Calculated properties

PBEsol ΔSCF on r2SCAN geometries run on zinc-blende GaAs (F-43m, cubic), hydrogen interstitial adjacent to tellurium incorporated on the arsenic sublattice (H_i–Te_As), charge 0, atom: As with 4 Ga at 2.43 to 2.46 Å, 3.0 Å from the defect (remark: such values missed their lab check; one k-point can split like atoms by about 0.3 eV) finished: As 3d core-level shift relative to the perfect crystal = -0.13 eV
LAK on r2SCAN geometries run on P-doped GaN (P63mc, 2.78% of N sites substituted, 1.2×10²¹ cm⁻³), without spin-orbit coupling, periodic arrangement of neutral dopant atoms, undoped bulk r2SCAN cell dimensions (remark: not checked against measurements) finished: number of itinerant carriers in the host bands per dopant = 0.00
DFT (r2SCAN) run on amorphous HfO2 with 6.7 OH per nm², then modified (OH replaced by F: 6.7 per nm²), recoil ejection of HfF4 from the surface, kick along the outward normal to the group HfF4 as a whole with ligands that it shared with its neighbours, which has 2 Hf-O and 3 F-Hf bonds to the surface and whose Hf lies 1.90 Å below the highest atom, 1.19 nm² cell at 0 K (remark: a learned potential made the glass) finished: average QTAIM charge of the O atoms directly bonded to it before the impulse = -1.27 e
ωB97M-V/SMD//B3LYP-D4 run on the aqueous oxidation of the Si-Si bond of SiH(OSiH3)2-SiH3 (a cluster model of silicon's native oxide) by peracetic acid with HF, 3 further explicit waters, etchant at 1 mol/L, its parts already together, multistep oxidation (remark: this method missed its lab check) finished: relative electronic energy of the pre-reactive complex (separated reactants set to zero) = -31.4 kJ mol⁻¹, electronic energy of the first transition state (Si–O bond formation with 3 hydrogen transfers) with respect to the isolated reactants = 5.5 kJ mol⁻¹, ΔE_elec of the intermediate (adduct) vs. separated reactants = 0.4 kJ mol⁻¹, electronic energy of transition state 2 with respect to the isolated reactants, Si-O formation, Si-Si cleavage, O-O cleavage and H transfer = 29.8 kJ mol⁻¹, product complex (PC) electronic energy relative to infinitely separated reactants = -596.1 kJ mol⁻¹
ωB97M-V/SMD//B3LYP-D4 run on transition state in the aqueous cleavage of the Si-H bond of Si-H at a corner of a ten-atom cage cut from silicon and capped with H, as on a (111) face (a cluster model of silicon) by HF with H3O⁺, 3 further explicit waters, etchant at 1 mol/L, its parts already together, direct path with no adduct; at this point: Si-F forms, Si-H breaks and H transfer finished: Wiberg bond order (WBO) of the silicon–hydrogen bond to the leaving group = 0.43, IAO net charge q(Si) of the central atom = 0.51 e, IAO partial charge of the leaving hydrogen atom = -0.26 e, Wiberg bond order (WBO) of the forming silicon–fluorine bond = 0.45
RPBE on r2SCAN geometries run on Re (P63/mmc, hexagonal), vacancy-mediated migration of gallium, substituting for Re, as a complex with a vacant Re site (remark: not checked against measurements) finished: activation energy for migration in three dimensions = 1.72 eV, highest transition-state energy among the impurity hops, referenced to the ground-state impurity–vacancy complex = 0.94 eV, binding energy of the solute–vacancy pair (positive values mean binding) = 0.28 eV
r2SCAN+rVV10//rev-vdW-DF2 run on SiH3Cl* → SiH2Cl* + H* on Co/Si-terminated CoSi(100) with 4.3 preadsorbed PF3 per nm², A = 1.17 nm² (remark: the same calculation in rev-vdW-DF2 missed its lab check on clean surfaces' barriers; it may split as it lands; the slab's lower magnetic state isn't used) finished: reaction barrier measured from the adsorbed reactant = 0.09 eV
DFT (r2SCAN) run on monoclinic ZrO2 (P21/c, monoclinic), silicon incorporated on the zirconium sublattice adjacent to silicon incorporated on the zirconium sublattice (Si_Zr–Si_Zr), charge +1, C1 symmetry, atom: the defect's Si with the shorter distance to its nearest O, with 4 O as neighbours finished: single-atom spring constant k_max along the stiffest direction with all other atoms clamped = 47.2 eV/Å², second-largest eigenvalue of the single-atom Hessian (all other atoms frozen) = 40.8 eV/Å², on-site force constant along the softest direction (all other atoms fixed) = 29.6 eV/Å²
DFT (r2SCAN) run on TaAl3 (I4/mmm, tetragonal), (1 1 0) surface plane, D0₂₂ structure, 16.3 Å slab, stepped surface in a 5.42 × 8.50 Å cell, for the Al atom 2.37 Å below the outermost atom finished: Bader charge = 0.27 e, closest Al–Al separation = 2.71 angstrom
HSE06 ΔSCF on r2SCAN+rVV10 geometries run on α-cristobalite SiO2(101) at a surface chlorine coverage of 4.9 nm⁻², surface Si atom (bonded to 3 O, and to C of the adsorbate; 2.3 Å below the adsorbate-free surface's top heavy atom) beside reacted AlMe3 (split into C2H6AlCl (with Cl from the slab, with no bond to the surface) and CH3 (on Si)), coverage = 0.61/nm2 (remark: its lab check passed, but had no case like this; other products may be lower) finished: Si 2p3/2 BE (vs. E_vac of the adsorbate-free surface, one-point calibration to experiment) = 108.20 eV, ΔBE(Si 2p3/2) vs. the substrate peak = -0.87 eV
PBEsol on HSE06 geometries run on HfZrO4 (Pc), Co on Hf's site, polar orthorhombic phase, Hf and Zr in alternate (001) planes, charge 0, spin 5/2, about C1 symmetry, nucleus: O with 1 Hf at 2.02 Å, 1 Co at 2.09 Å and 1 Zr at 2.12 Å, 2.09 Å from the atom with the most spin (remark: a lower, rearranged state exists) finished: ¹⁷O Fermi contact term = -10.9 MHz, axial component of the ¹⁷O hyperfine tensor, (A∥ − A_iso)/2 = -3.83 MHz, ¹⁷O quadrupolar coupling constant CQ = -2.60 MHz, net spin within the atom's Voronoi cell = 0.160 electrons
a mean-field microkinetic model on r2SCAN+rVV10//rev-vdW-DF2 (worse than guessing on published processes) run on thermal ALD of Ir on Ir(211) from Ir(CH2CHCHCH2)Cp, then O3, then H2, doses: 10 Pa for 2 s then 100 Pa for 10 s then 100 Pa for 10 s, with 5 s purges (remark: this model missed its lab check; every site acts as a step edge in the model; the precursor already loosens a ligand as it lands; the model has no sink for the precursor's carbon, so any that stays limits growth; no growth of Ir; that may be false, as this functional puts deposition too far uphill) finished: net Ir growth per cycle at 100 °C = 0.024 atoms/nm²
r2SCAN ΔSCF on HSE06 geometries run on pseudomorphic Al0.25Ga0.75As on GaAs(001), Ga atom (bonded to 3 As at 2.46 to 2.51 Å and 1 Ga at 2.49 Å; bonded to the added Ga; 6.5 Å into the Al0.25Ga0.75As from the interface) at Ga on As's site (charge -1; spin moment 1 μB; 4.9 Å into the Al0.25Ga0.75As from the interface) in a stack (remark: atoms' shifts narrowly missed their lab check; one small model of the interface; the alloy is an ordered stand-in; the mean of any spin-split line; not converged with the cell's size) finished: Ga 2p binding energy shift with respect to the same atom without the defect = -0.82 eV
r2SCAN ΔSCF on r2SCAN+rVV10 geometries run on bare W(110), C atom (bonded to 3 H and C; 4.2 Å above the adsorbate-free surface's top heavy atom) of intact adsorbed ZnEt2, coverage 0.88 per nm² (remark: not checked against measurements; at best metastable, as a reacted form is lower; a charge-transfer final state, so the main line may lie higher) finished: ΔBE (C 1s, adsorbate-free surface WF added) vs. C bonded to 3 H and C in DEZn gas = -1.15 eV, final-state (screening) part of the C 1s shift (relative to C bonded to 3 H and C in gaseous ZnEt2, after adding the adsorbate-free surface's work function) = -1.79 eV
r2SCAN+rVV10 run on bare GaN(10-10), Cl atom (bonded to N of the surface) of reacted Cl2 (split into Cl (on N) and Cl (on Ga)), coverage 1.01 per nm² (remark: other products may be lower) finished: length of the Cl-N bond to the substrate = 1.78 angstrom, height above the topmost non-hydrogen atom of the adsorbate-free surface = 1.5 angstrom
RPBE//r2SCAN+rVV10 run on LaCl3(10-10), reaction La(C2H5)* + Cl* + C2H6(g) → La(C2H5)2* + HCl(g) at a top La atom (originally bonded to 8 Cl), 1.96 nm² cell (remark: not checked against measurements) finished: reaction energy for uptake of the ligand = 3.04 eV